## Li-Ga co-doped wurtzite ZnO with 4.17% Li and 4.17% Ga on the cation sites, relaxed lattice parameters and positions (zero stress), one Zn₄₄Li₂Ga₂O₄₈ SQS, no configurational averaging
r²SCAN+rVV10 results
mean Born effective charge of Zn (perpendicular to c): 2.08 e
mean Born effective charge of Zn (along c): 2.12 e
mean Born effective charge of Li (perpendicular to c): 1.03 e
mean Born effective charge of Li (along c): 1.08 e
mean Born effective charge of Ga (perpendicular to c): 2.75 e
mean Born effective charge of Ga (along c): 2.80 e

## t-Hf₀.₅Zr₀.₅O₂:Zn (P42/nmc) with 3.12% Zn on the cation sublattice and 1.56% charge-compensating V_O on the O sublattice, in-plane lattice fixed to the polar phase's (001) plane at -2% biaxial strain, most stable orientation of this phase, one Zr₁₆Hf₁₅ZnO₆₃ special quasirandom structure
r²SCAN+rVV10 results
mean Born effective charge of Zn: 2.33 e
mean Born effective charge of Hf: 5.27 e
mean Born effective charge of Zr: 5.38 e
mean Born effective charge of O: -2.66 e

## Al-doped wurtzite Zn₀.₆₇Mg₀.₃₃O with Al on 12.5% of cation sites and charge-compensating vacancies on 6.25% of cation sites, relaxed lattice parameters and positions (zero stress), one Zn₂₃Mg₁₆Al₆O₄₈ SQS, no configurational averaging
r²SCAN+rVV10 results
mean Born effective charge of Zn (perpendicular to c): 1.97 e
mean Born effective charge of Zn (along c): 2.03 e
mean Born effective charge of Mg (perpendicular to c): 1.89 e
mean Born effective charge of Mg (along c): 1.97 e
mean Born effective charge of Al (perpendicular to c): 2.61 e
mean Born effective charge of Al (along c): 2.69 e